| crystal | symmetry | case | method | remark | result |
|---|---|---|---|---|---|
| Ta2N | P-3m1 | randomly placed W atoms on Ta sites, 12.1 per 100 lattice sites, or 18% of the Ta sites | GGA-PBEsol | a cell changed shape, which a film might not allow | typical d<sub>NN</sub>(W–W) 2.90 angstrom; typical d<sub>NN</sub>(W→N) 2.15 angstrom; typical d<sub>NN</sub>(W→Ta) 2.82 angstrom; typical d<sub>NN</sub>(N–N) 2.91 angstrom; typical d<sub>NN</sub>(N→Ta) 2.15 angstrom; typical d<sub>NN</sub>(Ta–Ta) 2.87 angstrom |
| tetragonal WSi<sub>2</sub> (tungsten silicide) | No. 139 | disorder due to antisite defects, LRO parameter 0.76, ordered = 1, random = 0 | GGA-PBEsol | - | typical d<sub>NN</sub>(W–W) 2.96 angstrom; typical d<sub>NN</sub>(W→Si) 2.54 angstrom; typical d<sub>NN</sub>(Si–Si) 2.53 angstrom |
| hexagonal Al<sub>5</sub>W intermetallic | No. 182 | disorder due to antisite defects, LRO parameter 0.74, ordered = 1, random = 0 | GGA-PBEsol | - | typical d<sub>NN</sub>(W–W) 3.45 angstrom; typical d<sub>NN</sub>(W→Al) 2.70 angstrom; typical d<sub>NN</sub>(Al–Al) 2.72 angstrom |